Simulation summary

formula & symmetry & case & functional & remark & result \\
\hline
Bi6As2SbS11 & P1 & widely separated impurity pair & DFT-PBEsol & doubtful: the cells may differ in a second way, such as a distortion that only some of them made, so their differences needn't come from the stated change & binding energy Eb of the defect pair (negative for attraction) -1.441 eV \\
Nb3S4 (niobium sulfide) & P63/m & substitutional O on the S site (OS) (6-fold site), 1-in-16 replacement & DFT-PBEsol & - & substitution energy E_sub -0.50 eV \\
Zr-Au-Ga compound ZrAuGa & Pnma & (110) surface, slab thickness = 3.4 Å & hybrid DFT (HSE06) & - & theoretical bandgap energy 0.00 eV \\
Cr2TaNbC4 (chromium tantalum niobium carbide) & R-3m & - & r2SCAN+rVV10 & - & DOS within ~0.2 eV of EF 0.368 states/eV per atom; electron spin polarization in an energy window around EF 32.78 %; largest atomic spin magnetic moment 2.251 μ_B \\
Ni2AlGe3 (nickel aluminum germanide) & C2221 & - & DFT-PBEsol & - & V/N 14.2 A^3/atom \\
Co-Ag-Cu compound Co2AgCu & I4/mmm & - & DFT-PBEsol & - & net magnetic moment μ 0.86 μB per atom \\
IrAlF6 (iridium aluminum fluoride) & R-3 & - & hybrid DFT (HSE06) & - & theoretical bandgap energy 4.46 eV \\
Ti4Nb3N7 (titanium niobium nitride) & C2/m & - & HSE12s & - & DOS within ~0.4 eV of EF 0.293 states/eV per atom \\
CoCuF6 & R-3 & Rh substituting for Co, 1 in 4 & DFT (r2SCAN) & - & lattice parameter along the a axis 4.836 Å; lattice constant c 13.31 Å; mean dopant-site bond length (CN = 6) 1.922 Å; relative change in mean atomic volume -2.860 % \\
Hf2MnRh & Fm-3m & (110) surface, 9.0 Å film & EV93 & - & net magnetic moment μ 0.30 μB per atom \\
Ti2VSi2Ge & Cmmm & - & DFT-PBEsol & - & bulk modulus K 150 GPa \\
La2NiGaSi2 (lanthanum nickel gallium silicide) & Imm2 & (100) surface, slab thickness = 8.3 Å & DFT (r2SCAN) & - & work function Φ 3.24 eV \\
PdAu4Ag3 & - & (100) film, about 10 Å thick ({110} on the underlying tetragonal axes), with Cu for the outermost Ag & HISS & - & theoretical bandgap energy 0.00 eV \\
Mo-Rh-Pb compound Mo12Rh3Pb & Fm-3 & - & DFT (r2SCAN) & - & formation enthalpy 0.12 eV per atom \\
Ba4Zr3O10 (barium zirconium oxide) & I4/mmm & substitutional P on the O site (PO) (site 3 of 4), 1-in-20 replacement & r2SCAN+rVV10 & - & substitution energy E_sub 6.06 eV \\
SiBiTe3 & - & neutral Si vacancy in a sheet, 30-atom cell & DFT-PBEsol & doubtful: the moment doesn't fit the electron count, so bands are partly filled on this k-mesh & net spin magnetization integrated over the cell 0.997 μ_B; largest atomic spin magnetic moment 0.046 μ_B \\
CrFe2AlC (chromium iron aluminum carbide) & P4/mmm & - & HSE12 & - & DOS within ~0.4 eV of EF 0.268 states/eV per atom; electron spin polarization in an energy window around EF -17.13 %; largest atomic spin magnetic moment 2.582 μ_B \\
Ba2PbSrO4 (barium lead strontium oxide) & Cmmm & - & DFT (LDA) & - & V/N 18.4 A^3/atom \\
La2CSe & R-3m & - & DFT (LDA) & - & theoretical bandgap energy 0.00 eV \\
Ca3Pt2Rh2Ge4 (calcium platinum rhodium germanide) & Immm & neutral Rh-on-Ge antisite (RhGe) (3-fold site), 33-atom cell, chemical potentials of the pure elements & hybrid DFT (HSE06) & doubtful: it includes the strain energy of another functional's geometry & defect formation energy 0.82 eV \\
Zr6C5 (zirconium carbide) & C2/m & (110) surface, slab thickness = 14.2 Å & hybrid DFT (HSE06) & - & theoretical bandgap energy 0.00 eV \\
CrNi5 & P4/mmm & (110) surface, 8.6 Å film & HSE12 & doubtful & work function Φ 4.02 eV \\
Cd4Zn4S7Te & Pm & Li substituting for Zn (site 1 of 4), 1 in 8 & DFT-PBEsol & - & theoretical gap between the highest occupied and lowest unoccupied levels 0.000 eV \\
KLaTi2O6 & Imm2 & Ca substituting for La, 1 in 4 & DFT (r2SCAN) & - & lattice parameter along the a axis 5.515 Å; b-axis length 7.782 Å; lattice constant c 5.526 Å; mean dopant-site bond length (CN = 12) 2.782 Å; relative change in mean atomic volume -0.365 % \\